{"compound": "Ni0.083Mg0.917Ta2O6", "space_group": "P42/mnm, No. 136", "system": "configurationally random alloy", "method": "r2SCAN+U", "mean magnitude of ms(Ni) inside atomic spheres [μB]": 1.71}
{"compound": "Cu2MgSiS4", "space_group": "Pmn21", "system": "F on S's site, site 2a at 0 0.36 0.89", "method": "r2SCAN with HSE06 band edges", "zero-phonon transition energy for electron capture by the q = 0 defect [eV]": 1.82, "Franck–Condon shift for electron capture at charge 0 [eV]": 1.64}
{"compound": "LiMg4Ru2H13", "space_group": "P63/mmc", "system": "(10-10) surface, ending in half a plane of Mg4H6 over 4 H, from the bulk band edges", "method": "r2SCAN", "E_vac − E_CBM [eV]": 1.82}
{"compound": "Ba2HfO4", "space_group": "I4/mmm, No. 139", "system": "Al-on-Hf substitution", "method": "r2SCAN with HSE06 band edges", "remark": "further charges may be stable", "(0/−1) thermodynamic transition level above the valence band edge [eV]": 1.09, "(0/−1) thermodynamic transition level below the conduction band edge [eV]": 3.77}